DFT-r2SCAN gives tetragonal LiBePO$_{4}$ in I-4, No. 82 a hole mass (in the ab plane) of 6.4 m_e and a hole mass (along c) of 9.4 m_e.
DFT-r2SCAN predicts that orthorhombic Ta$_{2}$NbGe$_{6}$ in C222, No. 21 has a shear modulus of 118 GPa, a Young's modulus of 284 GPa, a Poisson ratio of 0.21, a density of 10.2 g/cm³, a hydrostatic bulk modulus of 159 GPa and a universal anisotropy index of 0.10.